DFT results

crystal, symmetry, case, functional, result
Bi2CaMg2, P-3m1, -, r2SCAN, calculated band gap 1.11 eV
Cs3CuO, P63/mmc, +1% uniaxial strain along [1-100], PET-OMAD-S+D3(BJ) (machine-learned potential), volume 33.2 Å³ per atom